Computed values

substitutional Ti_Hf defect at the (100) 180° domain wall of Pca2_1 Hf0.5Zr0.5O2 (with the tetragonal pattern reversed and the polar layers in register, cations ordered in planes that alternate along c, charge 0, defect at (0, 0, 0) of the non-polar parent's cell, one defect per 51 Å² of wall, wall moving with oxygen crossing the cation plane) was studied in r2SCAN on r2SCAN+rVV10 geometries (remark: not checked against measurements), where its intrinsic domain-wall motion barrier (no defect) for the same wall area equals 0.105 eV.
Within r2SCAN on r2SCAN+rVV10 geometries, substitutional Bi on the Pb site at the 180° domain wall lying in the (100) plane of tetragonal PbTiO3 (with a and b clamped to SrTiO3, charge +1, defect at (0, 0, 0) of the non-polar parent's cell, one defect per 65 Å² of wall, wall moving held flat) (remark: not checked against measurements) is found to have an intrinsic domain-wall motion barrier (no defect) for the same wall area of 0.331 eV.
tin substituting for aluminum at the 180-degree domain wall on (11-20) in wurtzite AlN (the armchair inversion boundary, charge +1, one defect per 107 Å² of wall, wall moving held flat) was studied in r2SCAN+rVV10 (remark: not checked against measurements), where its intrinsic domain-wall motion barrier (no defect) for the same wall area equals 2.042 eV.
Within LDA on r2SCAN+rVV10 geometries, oxygen substituting for nitrogen at the 180-degree domain wall on (10-10) in wurtzite AlN (the zigzag inversion boundary IDB*, at -2% biaxial strain across the polar axis, charge +1, one defect per 92 Å² of wall, wall moving held flat) (remark: not checked against measurements) is found to have an intrinsic domain-wall motion barrier (no defect) for the same wall area of 3.702 eV.
Within PBEsol on r2SCAN+rVV10 geometries, substitutional F_O defect at the (010) 180° domain wall of Pca2_1 HfO2 (with the tetragonal pattern reversed and the polar layers in register, which is locally Pbca, charge +1, defect at (0.25, 0.25, 0.25) of the non-polar parent's cell, 4-fold O site, one defect per 53 Å² of wall, wall moving with oxygen crossing the cation plane) (remark: not checked against measurements) is found to have an intrinsic domain-wall motion barrier (no defect) for the same wall area of 0.806 eV.
Within r2SCAN on r2SCAN+rVV10 geometries, the Hf-on-Nb substitutional defect at the 180° ferroelectric domain wall parallel to (11-20) in R3c LiNbO3 (the Y wall, charge -1, defect at (0, 0, 0) of the non-polar parent's rhombohedral cell, one defect per 82 Å² of wall) (remark: not checked against measurements) is found to have an intrinsic domain-wall motion barrier (no defect) for the same wall area of 0.214 eV.
Within r2SCAN on r2SCAN+rVV10 geometries, Y in place of Hf paired with a vacancy of O at the 180° domain wall on (100) in polar orthorhombic (Pca21) Hf0.5Zr0.5O2 (with the tetragonal pattern kept and the polar layers in register, cations ordered in planes that alternate along c, charge +1, defect at (0, 0, 0) and (0.25, -0.25, 0.25) of the non-polar parent's cell, 3-fold O site, one defect per 51 Å² of wall, wall moving with oxygen staying in its cation tetrahedron) (remark: not checked against measurements; depends on the cell's width) is found to have an intrinsic domain-wall motion barrier (no defect) for the same wall area of 0.292 eV.
Al in place of Hf paired with a vacancy of O at the 180° domain wall on (010) in polar orthorhombic (Pca21) Hf0.5Zr0.5O2 (with the tetragonal pattern reversed and the polar layers in register, which is locally Pbca, cations ordered in planes that alternate along c, charge +1, defect at (0, 0, 0) and (-0.25, -0.25, 0.25) of the non-polar parent's cell, 3-fold O site, one defect per 53 Å² of wall, wall moving with oxygen crossing the cation plane) was studied in r2SCAN+rVV10 (remark: not checked against measurements), where its intrinsic domain-wall motion barrier (no defect) for the same wall area equals 0.743 eV.